{"compound": "Si₃C₂Ge", "space_group": "I4̄m2", "system": "-3% biaxial strain in the (001) plane", "method": "vdW-DF-cx", "density of states within about 0.2 eV of the Fermi level [states/eV per atom]": 0.223}
{"compound": "NbV", "space_group": "Cmmm", "system": "-1.2% biaxial strain in the (010) plane", "method": "DFT-PBE", "lattice constant a [Å]": 3.170, "lattice constant b [Å]": 4.705, "lattice constant c [Å]": 4.222, "density [g/cm³]": 7.587, "mean distance to the nearest neighbour [Å]": 2.640, "shortest distance from Nb to its first shell of neighbours [Å]": 2.640}